Simulation summary

We ran PBEsol+SOC on Y3PdIn5 (P-62m) and found that its density of states within about 0.2 eV of the Fermi level is 0.310 states/eV per atom.
We ran DFT-HSE06 on In3AlAs2Sb2 (P-4m2) (+2.4% uniaxial strain along [100]) and found that its computed smallest direct gap is 0.443 eV.
When YbFCl (P4/nmm) (under an applied pressure of 12 GPa) is calculated with WC, the onset of strong absorption (10 per μm) is 2.189 eV, the reflectance at 589 nm is 21.29 %, the refractive index at 589 nm is 2.658, the extinction coefficient at 589 nm is 0.356, the refractive index at 193 nm is 2.179 and the extinction coefficient at 193 nm is 0.111.
We ran DFT-PBEsol on TaNbV2C3 (R3m) and found that its density of states within about 0.2 eV of the Fermi level is 0.533 states/eV per atom.
We ran DFT-PBEsol on BaCaMg4Sb4 (Cmmm) and found that its energy of formation is -0.6 eV per atom.
When UPt2Sn (P6_3/mmc) (under biaxial strain of +1.6% in the (0001) plane) is calculated with PBEsol+SOC (remark: doubtful), the density of states within about 0.2 eV of the Fermi level is 1.756 states/eV per atom, the largest spin moment on one atom is 0.363 μB and the largest orbital moment on one atom, in size is 0.291 μB.
When NaCuBi2O2S2 (P-4m2) is calculated with rev-vdW-DF2, the extinction coefficient at 193 nm is 1.985.
We ran MACE-MPA-0 (machine-learned potential) on LuZr8 (P6/mmm) and found that its volume is 24 Å³ per atom.
When MnCo3 (P-6m2) (with the lattice vectors of WCo3) is calculated with DFT-r2SCAN, the computed band gap is 0.0 eV.
When Ca5Au4Tl (P4/mmm) is calculated with DFT-r2SCAN, the volume is 25 Å³ per atom.
We ran MACE-MPA-0 (machine-learned potential) on In7Te10 (R32) (+1.5% (0001) biaxial strain, out-of-plane dimension fixed) and found that its energy relative to the unstrained cell is 1.469 meV/atom and its mean in-plane stress, positive in tension is 0.387 GPa.
We ran DFT-r2SCAN on Ta3Ti3WIr5 (Cmm2) and found that its lattice constant a is 4.244 Å, its lattice constant b is 12.77 Å, its lattice constant c is 6.871 Å, its density is 16.34 g/cm³, its mean distance to the nearest neighbour is 2.656 Å and its shortest distance from Ta to its first shell of neighbours is 2.742 Å.